According to r2SCAN, Rh2NiCa2 (space group Immm, #71) has a states at the Fermi level of 0.53 per eV per atom.
According to r2SCAN, AuAgY2 (space group P4/mmm, #123) has a states at the Fermi level of 0.56 per eV per atom.
According to r2SCAN, Al10Ag2La (space group Fmmm, #69) has a states at the Fermi level of 0.35 per eV per atom.
According to r2SCAN, Nb5W3 (space group P4/mmm) has a states at the Fermi level of 0.85 per eV per atom.
At the r2SCAN level, CaLi2Si (space group Pmmn, #59) shows a states at the Fermi level of 0.11 per eV per atom.
According to r2SCAN, Ca3AuZn8 (space group R3m) has a states at the Fermi level of 0.37 per eV per atom.
At the r2SCAN level, Al4Pt2Ca (space group Pnma, #62) shows a states at the Fermi level of 0.35 per eV per atom.
At the r2SCAN level, Nb5SrSe8 (space group C2/m, #12) shows a states at the Fermi level of 0.25 per eV per atom.
According to r2SCAN, Sc6Pd5Pt (space group Immm) has a states at the Fermi level of 0.58 per eV per atom.
According to r2SCAN, PtFe3P4 (space group Pm, #6) has a states at the Fermi level of 0.16 per eV per atom.
According to r2SCAN, Sr2Pt2In (space group C2/c) has a states at the Fermi level of 0.35 per eV per atom.
According to r2SCAN, Cu3Pt4 (space group C2/m, #12) has a states at the Fermi level of 0.63 per eV per atom.
At the r2SCAN level, SnHfRh2 (space group I4/mmm, #139) shows a states at the Fermi level of 0.30 per eV per atom.
According to r2SCAN, Au7Sr2Ge (space group P-4m2, #115) has a states at the Fermi level of 0.32 per eV per atom.
At the r2SCAN level, NbHf2B6 (space group P6/mmm, #191) shows a states at the Fermi level of 0.20 per eV per atom.
According to r2SCAN, CoNi5 (space group P4/mmm) has a states at the Fermi level of 1.05 per eV per atom.
At the r2SCAN level, Mo2Nb2Zr (space group Cmcm, #63) shows a states at the Fermi level of 1.07 per eV per atom.
According to r2SCAN, Pd6Au5Ge (space group Immm) has a states at the Fermi level of 0.25 per eV per atom.
At the r²SCAN+rVV10 level, VPd2Se6 (space group C2/m, #12) shows a states at the Fermi level of 0.37 per eV per atom.
According to r2SCAN, NiHf2N (space group Cmcm, #63) has a states at the Fermi level of 0.44 per eV per atom.
According to r2SCAN, Pt9Mn2Cr (space group P4/mmm, #123) has a states at the Fermi level of 0.93 per eV per atom.
At the r2SCAN level, Cu2Zr2GeSiP2 (space group P-4m2, #115) shows a states at the Fermi level of 0.13 per eV per atom.
According to r2SCAN, Ti4RhIn3 (space group P4/mmm) has a states at the Fermi level of 0.81 per eV per atom.
According to r²SCAN+rVV10, BiY5Se5 (space group C2/m, #12) has a states at the Fermi level of 0.31 per eV per atom.
At the r2SCAN level, Sc6Ag3Zn (space group P21/m) shows a states at the Fermi level of 0.79 per eV per atom.
According to r2SCAN, Bi2Pd3S2 (space group I2_13, #199) has a states at the Fermi level of 0.22 per eV per atom.
According to r2SCAN, ZrNi9Zn2 (space group P4/mmm) has a states at the Fermi level of 0.60 per eV per atom.
At the r2SCAN level, ZnAu3Ti2 (space group P-3m1, #164) shows a states at the Fermi level of 0.57 per eV per atom.
According to r2SCAN, Au2Pd6Ti (space group Fmmm, #69) has a states at the Fermi level of 0.43 per eV per atom.
At the r2SCAN level, RhTi6As2 (space group P-62m, #189) shows a states at the Fermi level of 0.78 per eV per atom.
According to r2SCAN, TiV2B4 (space group Immm) has a states at the Fermi level of 0.17 per eV per atom.
According to r2SCAN, Al4Au2Ca (space group Pnma, #62) has a states at the Fermi level of 0.27 per eV per atom.